Computed values

sphalerite-type CdTe, complex of a substitutional fluorine impurity at the tellurium site and a cadmium vacancy defect, charge-state-specific ground-state geometry; DD-r2SCAN (remark: not checked against measurements); lowest principal value of the defect elastic dipole, q = +1, Fermi energy at the valence-band maximum (expansion positive) -7.1 eV; intermediate principal value of the elastic dipole tensor (positive = expansive) for charge state +1, Fermi level at the VBM 0.5 eV; maximum principal elastic dipole, charge +1, EF − E_VBM = 0 (positive for expansion) 2.3 eV
wurtzite AlN, complex of a substitutional calcium impurity at the aluminum site and a substitutional lithium impurity at the aluminum site, charge-state-specific ground-state geometry; DD-r2SCAN (remark: not checked against measurements); lowest principal value of the force dipole tensor at defect charge q = 0 (positive when it dilates the crystal) 8.4 eV; median of the three elastic dipole tensor eigenvalues for the defect with charge 0 (positive when the crystal tends to expand) 19.9 eV; maximum eigenvalue of the elastic dipole tensor Pij for q = 0 (positive = expansive) 28.3 eV
alpha-quartz O2Si, complex of a substitutional sulfur impurity at the oxygen site and a silicon vacancy defect, charge-state-specific ground-state geometry; r²SCAN (remark: depends on the cell's size; not checked against measurements); lowest principal value of the force dipole tensor at defect charge q = 0 (positive when it dilates the crystal) -18.6 eV; median of the three elastic dipole tensor eigenvalues for the defect with charge 0 (positive when the crystal tends to expand) 2.3 eV; maximum eigenvalue of the elastic dipole tensor Pij for q = 0 (positive = expansive) 5.9 eV
HfO4Zr in Pc, no. 7, complex of a substitutional aluminum impurity at the zirconium site and a substitutional silicon impurity at the hafnium site, atomically ordered alloy, global-minimum geometry for each charge state q; DD-r2SCAN (remark: not checked against measurements); lowest principal value of the defect elastic dipole, q = -1, Fermi energy at the valence-band maximum (expansion positive) -21.4 eV; intermediate principal value of the elastic dipole tensor (positive = expansive) for charge state -1, Fermi level at the VBM -7.0 eV; maximum principal elastic dipole, charge -1, EF − E_VBM = 0 (positive for expansion) 0.0 eV
hexagonal GaN, complex of a substitutional calcium impurity at the gallium site and a substitutional magnesium impurity at the gallium site, charge-state-specific ground-state geometry; r²SCAN (remark: the pair may not be bound; not checked against measurements); lowest principal value of the defect elastic dipole, q = -2, Fermi energy at the valence-band maximum (expansion positive) 16.6 eV; intermediate principal value of the elastic dipole tensor (positive = expansive) for charge state -2, Fermi level at the VBM 17.8 eV; maximum principal elastic dipole, charge -2, EF − E_VBM = 0 (positive for expansion) 18.3 eV
beta-Ga2O3 in C2/m, no. 12, complex of a substitutional chlorine impurity at the oxygen site and a substitutional iron impurity at the gallium site, charge-state-specific ground-state geometry; r²SCAN (remark: the supercell may bias an open shell's anisotropy; not checked against measurements); lowest principal value of the defect elastic dipole, q = +1, Fermi energy at the valence-band maximum (expansion positive) 10.5 eV; intermediate principal value of the elastic dipole tensor (positive = expansive) for charge state +1, Fermi level at the VBM 12.8 eV; maximum principal elastic dipole, charge +1, EF − E_VBM = 0 (positive for expansion) 16.7 eV
4H-CSi in P63mc, no. 186, complex of a silicon-on-carbon antisite and fluorine at an interstitial site, charge-state-specific ground-state geometry; r²SCAN (remark: not checked against measurements); lowest principal value of the defect elastic dipole, q = +3, Fermi energy at the valence-band maximum (expansion positive) -0.1 eV; intermediate principal value of the elastic dipole tensor (positive = expansive) for charge state +3, Fermi level at the VBM 34.8 eV; maximum principal elastic dipole, charge +3, EF − E_VBM = 0 (positive for expansion) 41.9 eV
cubic Y2O3 in Ia-3, Ca on Y's site next to F on O's site, in its lowest form at each charge; HSE06 (remark: the supercell may bias an open shell's anisotropy; not checked against measurements); lowest principal value of the defect elastic dipole, q = +1, Fermi energy at the valence-band maximum (expansion positive) 2.8 eV; intermediate principal value of the elastic dipole tensor (positive = expansive) for charge state +1, Fermi level at the VBM 4.1 eV; maximum principal elastic dipole, charge +1, EF − E_VBM = 0 (positive for expansion) 5.1 eV
rutile SnO2 in P42/mnm, Al on Sn's site next to In on Sn's site, in its lowest form at each charge; DD-r2SCAN (remark: the pair may not be bound; not checked against measurements); lowest principal value of the defect elastic dipole, q = -2, Fermi energy at the valence-band maximum (expansion positive) -6.1 eV; intermediate principal value of the elastic dipole tensor (positive = expansive) for charge state -2, Fermi level at the VBM -3.8 eV; maximum principal elastic dipole, charge -2, EF − E_VBM = 0 (positive for expansion) -0.8 eV
bixbyite In2O3 in Ia-3, Mg on In's site next to a vacancy of In, in its lowest form at each charge; HSE06 (remark: the pair may not be bound; the supercell may bias an open shell's anisotropy; not checked against measurements); lowest principal value of the defect elastic dipole, q = -3, Fermi energy at the valence-band maximum (expansion positive) 3.8 eV; intermediate principal value of the elastic dipole tensor (positive = expansive) for charge state -3, Fermi level at the VBM 4.6 eV; maximum principal elastic dipole, charge -3, EF − E_VBM = 0 (positive for expansion) 9.1 eV
sapphire (Al2O3), complex of a substitutional fluorine impurity at the oxygen site and a substitutional lanthanum impurity at the aluminum site, charge-state-specific ground-state geometry; HSE06 (remark: not checked against measurements); lowest principal value of the defect elastic dipole, q = -1, Fermi energy at the valence-band maximum (expansion positive) 15.6 eV; intermediate principal value of the elastic dipole tensor (positive = expansive) for charge state -1, Fermi level at the VBM 44.9 eV; maximum principal elastic dipole, charge -1, EF − E_VBM = 0 (positive for expansion) 47.2 eV
diamond cubic Si, complex of aluminum at a substitutional site and platinum at a substitutional site, charge-state-specific ground-state geometry; DD-r2SCAN (remark: the spin is unsure); lowest principal value of the defect elastic dipole, q = -1, Fermi energy at the valence-band maximum (expansion positive) -5.6 eV; intermediate principal value of the elastic dipole tensor (positive = expansive) for charge state -1, Fermi level at the VBM -3.1 eV; maximum principal elastic dipole, charge -1, EF − E_VBM = 0 (positive for expansion) 12.6 eV
rhombohedral perovskite AlLaO3, complex of a substitutional strontium impurity at the lanthanum site and a substitutional strontium impurity at the lanthanum site, charge-state-specific ground-state geometry; r²SCAN (remark: rough, as the host's stress is far from linear; the pair may not be bound; not checked against measurements); lowest principal value of the defect elastic dipole, q = -2, Fermi energy at the valence-band maximum (expansion positive) -0.8 eV; intermediate principal value of the elastic dipole tensor (positive = expansive) for charge state -2, Fermi level at the VBM 0.6 eV; maximum principal elastic dipole, charge -2, EF − E_VBM = 0 (positive for expansion) 3.3 eV
zinc-blende AsGa in F-43m, no. 216, complex of a substitutional magnesium impurity at the gallium site and a substitutional oxygen impurity at the arsenic site, charge-state-specific ground-state geometry; r²SCAN; lowest principal value of the defect elastic dipole, q = -2, Fermi energy at the valence-band maximum (expansion positive) -11.5 eV; intermediate principal value of the elastic dipole tensor (positive = expansive) for charge state -2, Fermi level at the VBM -10.3 eV; maximum principal elastic dipole, charge -2, EF − E_VBM = 0 (positive for expansion) 2.5 eV
monoclinic HfO2 in P21/c, Sr on Hf's site next to a vacancy of O, in its lowest form at each charge; DD-r2SCAN (remark: not checked against measurements); lowest principal value of the defect elastic dipole, q = -2, Fermi energy at the valence-band maximum (expansion positive) 7.9 eV; intermediate principal value of the elastic dipole tensor (positive = expansive) for charge state -2, Fermi level at the VBM 14.0 eV; maximum principal elastic dipole, charge -2, EF − E_VBM = 0 (positive for expansion) 24.2 eV
zinc-blende InP in F-43m, Si on In's site next to a vacancy of In, in its lowest form at each charge; r²SCAN; lowest principal value of the defect elastic dipole, q = -2, Fermi energy at the valence-band maximum (expansion positive) -17.3 eV; intermediate principal value of the elastic dipole tensor (positive = expansive) for charge state -2, Fermi level at the VBM -16.6 eV; maximum principal elastic dipole, charge -2, EF − E_VBM = 0 (positive for expansion) -14.0 eV
diamond-cubic Ge in Fd-3m, Bi on Ge's site next to a vacancy of Ge, in its lowest form at each charge; HSE06; lowest principal value of the force dipole tensor at defect charge q = 0 (positive when it dilates the crystal) -5.5 eV; median of the three elastic dipole tensor eigenvalues for the defect with charge 0 (positive when the crystal tends to expand) -0.3 eV; maximum eigenvalue of the elastic dipole tensor Pij for q = 0 (positive = expansive) 0.7 eV
c-BN, complex of a substitutional beryllium impurity at the boron site and a nitrogen vacancy defect, charge-state-specific ground-state geometry; DD-r2SCAN (remark: not checked against measurements); lowest principal value of the defect elastic dipole, q = +1, Fermi energy at the valence-band maximum (expansion positive) 3.1 eV; intermediate principal value of the elastic dipole tensor (positive = expansive) for charge state +1, Fermi level at the VBM 11.5 eV; maximum principal elastic dipole, charge +1, EF − E_VBM = 0 (positive for expansion) 11.5 eV
TeZn in F-43m, no. 216, tellurium divacancy, charge-state-specific ground-state geometry; HSE06 (remark: the pair may not be bound; not checked against measurements); lowest principal value of the defect elastic dipole, q = +4, Fermi energy at the valence-band maximum (expansion positive) 20.6 eV; intermediate principal value of the elastic dipole tensor (positive = expansive) for charge state +4, Fermi level at the VBM 21.7 eV; maximum principal elastic dipole, charge +4, EF − E_VBM = 0 (positive for expansion) 21.8 eV
hexagonal GeO2, platinum at an interstitial site, most stable configuration on the diffusion path; HSE06 (remark: a rival form or path lies close; not checked against measurements); lowest principal value of the force dipole tensor at defect charge q = 0 (positive when it dilates the crystal) 2.4 eV; median of the three elastic dipole tensor eigenvalues for the defect with charge 0 (positive when the crystal tends to expand) 4.8 eV; maximum eigenvalue of the elastic dipole tensor Pij for q = 0 (positive = expansive) 10.5 eV
MgO in Fm-3m, no. 225, complex of a substitutional boron impurity at the magnesium site and a substitutional titanium impurity at the magnesium site, charge-state-specific ground-state geometry; HSE06 (remark: not checked against measurements); lowest principal value of the defect elastic dipole, q = +3, Fermi energy at the valence-band maximum (expansion positive) 3.4 eV; intermediate principal value of the elastic dipole tensor (positive = expansive) for charge state +3, Fermi level at the VBM 5.9 eV; maximum principal elastic dipole, charge +3, EF − E_VBM = 0 (positive for expansion) 11.6 eV
monoclinic O2Zr in P21/c, no. 14, complex of a substitutional calcium impurity at the zirconium site and a substitutional nitrogen impurity at the oxygen site, charge-state-specific ground-state geometry; r²SCAN (remark: the supercell may bias an open shell's anisotropy; not checked against measurements); lowest principal value of the defect elastic dipole, q = +1, Fermi energy at the valence-band maximum (expansion positive) 9.3 eV; intermediate principal value of the elastic dipole tensor (positive = expansive) for charge state +1, Fermi level at the VBM 12.0 eV; maximum principal elastic dipole, charge +1, EF − E_VBM = 0 (positive for expansion) 17.0 eV
cubic GaSb, substitutional chromium impurity at the gallium site, charge-state-specific ground-state geometry; DD-r2SCAN (remark: not checked against measurements); lowest principal value of the defect elastic dipole, q = -1, Fermi energy at the valence-band maximum (expansion positive) -2.1 eV; intermediate principal value of the elastic dipole tensor (positive = expansive) for charge state -1, Fermi level at the VBM 2.7 eV; maximum principal elastic dipole, charge -1, EF − E_VBM = 0 (positive for expansion) 2.7 eV
O4SiZr in I41/amd, no. 141, complex of a substitutional fluorine impurity at the oxygen site and a substitutional nitrogen impurity at the oxygen site, charge-state-specific ground-state geometry; DD-r2SCAN (remark: not checked against measurements); lowest principal value of the force dipole tensor at defect charge q = 0 (positive when it dilates the crystal) 2.0 eV; median of the three elastic dipole tensor eigenvalues for the defect with charge 0 (positive when the crystal tends to expand) 2.9 eV; maximum eigenvalue of the elastic dipole tensor Pij for q = 0 (positive = expansive) 9.3 eV